Computed values

* ordered Ba₀.₂₅Sr₀.₇₅O (Amm2): AM05 (remark: doubtful: the cell and its end members may not have kept one structure) ΔH_mix relative to BaO (P42/mnm) and SrO (P42/mnm) 8.515 meV per atom
* ordered Ba₀.₇₅Sr₀.₂₅O (Amm2): HSE (remark: doubtful: the cell and its end members may not have kept one structure) ΔH_mix relative to BaO (P42/mnm) and SrO (P42/mnm) 7.262 meV per atom
* ordered Ba₀.₅Sr₀.₅O (Cmmm): DFT-LDA (remark: doubtful: it includes the strain energy of another functional's geometry) ΔH_mix relative to BaO (P42/mnm) and SrO (P42/mnm) 5.869 meV per atom